Calculated properties

## potassium cadmium oxide (K2CdO2) [Pbcn], (021) surface
r2SCAN meta-GGA results
surface energy: 0.51 J/m²

## ordered ScIn1.5Al0.5(010) slab [Cmmm]
r2SCAN meta-GGA results
surface energy: 0.91 J/m²

## ordered MgSnAs0.5P1.5(001) slab [C2]
r2SCAN+rVV10 results
surface energy: 0.93 J/m²

## Li4CoTeO6(131) slab [C2]
r2SCAN meta-GGA results
remark: may be polar
surface energy: 0.90 J/m²

## ordered Ga0.75Al0.25P(110) slab [I-42m]
r2SCAN+rVV10 results
surface energy: 1.09 J/m²

## Sc2GeSe4 [C2/m], (100) surface
r2SCAN+rVV10 results
surface energy: 0.20 J/m²

## intermetallic MnIr2(201) slab [Cm]
r2SCAN+rVV10 results
surface energy: 2.87 J/m²

## RaF2 (radium difluoride) [Fm-3m], (331) surface
r2SCAN+rVV10 results
surface energy: 0.50 J/m²

## intermetallic CaMg4Zn(101) slab [Pmma]
DFT (PBEsol) results
surface energy: 0.79 J/m²

## DyPSe4(011) slab [P-1]
r2SCAN meta-GGA results
surface energy: 0.10 J/m²

## LaZnPO [P4/nmm], (102) surface
r2SCAN+rVV10 results
surface energy: 0.89 J/m²

## intermetallic HfMn3(10-10) slab [P3m1]
r2SCAN meta-GGA results
surface energy: 1.97 J/m²

## intermetallic SrIrIn4(001) slab [Pmma]
r2SCAN meta-GGA results
surface energy: 0.82 J/m²

## Cs2CrO4 [Pnma], (010) surface, no spin
r2SCAN meta-GGA results
surface energy: 0.25 J/m²

## CaCuAl4 [Cmcm], (130) surface
r2SCAN+rVV10 results
surface energy: 1.31 J/m²

## Pb3GeS4(105) slab [I4/mmm]
r2SCAN+rVV10 results
remark: perhaps lowered by a distortion
surface energy: 0.29 J/m²

## intermetallic Hg8In(210) slab [I4/mmm]
r2SCAN+rVV10 results
remark: perhaps lowered by a distortion
surface energy: 0.47 J/m²

## intermetallic Li2Pd3Au7(013) slab [Fmmm]
r2SCAN+rVV10 results
surface energy: 1.27 J/m²

## Bi4O7 [P-1], (1-10) surface
r2SCAN+rVV10 results
surface energy: 0.79 J/m²

## MgCu2 [P63/mmc], (10-12) surface
r2SCAN meta-GGA results
surface energy: 1.39 J/m²

## lutetium tungsten nitride (LuWN2) [Pnma], (111) surface
r2SCAN+rVV10 results
surface energy: 2.69 J/m²

## barium lanthanum copper telluride (BaLaCuTe3) [Pnma], (001) surface
r2SCAN meta-GGA results
surface energy: 0.42 J/m²

## L12 YAl3 [Pm-3m], (211) surface
r2SCAN meta-GGA results
surface energy: 1.11 J/m²

## strontium bismuth manganese oxide (SrBiMn2O6) [I4mm], (001) surface
r2SCAN+rVV10 results
surface energy: 1.02 J/m²

## wurtzite-derived Mg2PN3(010) slab
r2SCAN meta-GGA results
surface energy: 1.64 J/m²

## barium indium oxide (BaIn2O4) [P63], (10-11) surface
r2SCAN meta-GGA results
remark: perhaps lowered by a distortion
surface energy: 0.88 J/m²

## intermetallic Nb13Pd3(011) slab [Amm2]
r2SCAN meta-GGA results
surface energy: 2.11 J/m²

## olivine-type NaTmGeO4(121) slab
r2SCAN meta-GGA results
surface energy: 1.19 J/m²

## yttrium zirconium oxide (Y4Zr3O12) [P-1], (20-1) surface
r2SCAN+rVV10 results
surface energy: 1.38 J/m²

## Mn2Pd5Zn [Pbam], (010) surface
r2SCAN meta-GGA results
surface energy: 1.75 J/m²

## Mo2BC (molybdenum boron carbide) [Cmcm], (101) surface
r2SCAN meta-GGA results
surface energy: 1.88 J/m²

## Ti3Mo3B4 [Amm2], (013) surface
r2SCAN meta-GGA results
surface energy: 3.33 J/m²